When a neutral Al-on-Sb antisite in AlSb [F-43m] (32-atom cell) is calculated with r²SCAN+D4 (remark: doubtful), the total magnetic moment per cell is 0.249 μ_B and the largest on-site spin moment is 0.015 μ_B.

When CaMgSiCO$_{6}$ [R3] is calculated with revTPSS (remark: doubtful: it includes the strain energy of another functional's geometry), the E$_{f}$ is -2.38 eV/atom.

We ran PET-OMAD-S+D3(BJ) (machine-learned potential) on a 2D slab of beta-V$_{2}$O$_{5}$ [P2$_{1}$/m] (1L) and found that its cleaving energy is 0.47 J/m2.

When Al-site Be in ordered In$_{0.5}$Ga$_{0.25}$Al$_{0.25}$As [I$\bar{4}$] (1-in-4 replacement) is calculated with PET-OMat-S (machine-learned potential), the energy of substitution is 0.81 eV.